DFT results

At the scalar-relativistic LDA level, an isolated neutral Co–Kr atom pair (lowest-lying state found, central collision (b = 0), energy in the centre-of-mass frame) (remark: not checked against measurements) shows a turning-point distance for a collision energy of 1 eV of 1.866 Å, a turning-point distance for a collision energy of 3 eV of 1.703 Å, a turning-point distance for a collision energy of 10 eV of 1.492 Å, a turning-point distance for a collision energy of 30 eV of 1.266 Å, a turning-point distance for a collision energy of 100 eV of 1.009 Å and a turning-point distance for a collision energy of 300 eV of 0.797 Å.